First-principles data

Ge1 Si2 (space group #12) ((001) in-plane biaxial strain of +3%, no out-of-plane cell relaxation) was studied in PBEsol, where its lowest q = 0 optical phonon frequency ν_opt (minus sign if imaginary) equals 102.7 1/cm.
Within r2SCAN+rVV10, Ga1 In1 N4 Sc2 (space group #65) is found to have a Θ_D (elastic) of 693.0 K.